DFT results

Sn2ZnO3 (space group Pmn2_1) by r²SCAN -> ΔH_f -1.3 eV/atom
MnRhAs (space group P63mc), neutral As-on-Mn antisite, 36-atom cell by r²SCAN -> electronic DOS in a window of about ±0.4 eV centered on the Fermi energy 0.408 states/eV per atom, degree of spin polarisation around E_F 8.63 %, M_tot per cell 40.72 μB, largest local spin magnetic moment μ_spin 4.055 μB
chalcopyrite ZnSnSb2, substitutional Ag impurity at the Sn site (Ag(Sn)), 1-in-8 replacement by rev-vdW-DF2 (remark: doubtful: it includes the strain energy of another functional's geometry) -> ΔE_sub 1.2 eV
Mn2Fe3Co2, (110) film, ca. 11 Å thick, in the ordered crystal's own setting, outermost Co sites occupied by Pt by r²SCAN -> electronic DOS in a window of about ±0.2 eV centered on the Fermi energy 0.559 states/eV per atom, degree of spin polarisation around E_F -38.42 %, largest local spin magnetic moment μ_spin 3.878 μB
HfTi3C2N2 (space group P4/mmm), neutral Hf on the Ti site (Hf(Ti)) (next to 4 C and 2 N), 32-atom host supercell by GGA-PBEsol -> electronic DOS in a window of about ±0.4 eV centered on the Fermi energy 0.296 states/eV per atom
RbKSc2S4 (space group P-6m2), Lu substituting for Sc, 1 in 8 by HSE -> calculated widest band gap in the vicinity of the Fermi level 2.882 eV, calculated electronic gap between occupied and empty levels 2.882 eV
CoNi3Cu2 (space group Pmn2_1), (100) facet, film thickness 3.7 Å by r²SCAN -> net magnetic moment μ 0.7 μB per atom
ordered LaAs0.5Sb0.5 (space group P6_3/mmc), (11-20) facet, film thickness 11.0 Å by HSE -> electron affinity 3.5 eV
MgBi2O6 (space group P4_2/mnm), substitutional Zn impurity at the Bi site (Zn(Bi)), 1-in-8 replacement by GGA-PBEsol -> ΔE_sub 4.0 eV
PdCu4In (space group F-43m), neutral Pd on the In site (Pd(In)), 24-atom host supercell by HISS -> electronic DOS in a window of about ±0.4 eV centered on the Fermi energy 0.262 states/eV per atom
Ti2Pt2Se3STe4 (space group P1) by rev-vdW-DF2 (remark: doubtful: it relaxed to a cell whose proportions differ from the given one's by over 8%) -> electronic DOS in a window of about ±0.4 eV centered on the Fermi energy 0.302 states/eV per atom, mixing enthalpy with respect to Cm TiPtSe2Te2 and Cm TiPtS2Te2 -4.888 meV atom⁻¹
Hf5NbRu6 (space group Immm) by PET-MAD-S 1.6 (machine-learned potential) -> Hill-averaged shear modulus G_H 78.82 GPa, VRH-averaged elastic modulus E 201.4 GPa, Hill-averaged Poisson ratio 0.277, isotropic aggregate V_P 4.423 km/s, polycrystalline transverse sound velocity 2.455 km/s, Debye temperature from elastic constants 317.6 K